Calculated properties

## GeSiW in Cmcm, no. 63, (010) biaxial strain, ε = +1%
GGA-PBE results
elastic strain energy: 3.509 meV/atom
average in-plane normal stress (+ tensile, − compressive): 4.279 GPa

## In4NPSb2 in Pmm2, no. 25
revPBE results
density of states N(E) averaged over approximately E_F ± 0.2 eV: 0.160 states/eV per atom